Calculated properties

gamma-Y2Si2O7, (010) facet; r²SCAN; semi-local DFT ionization potential (IP): 7.24 eV; semi-local DFT electron affinity (EA): 1.61 eV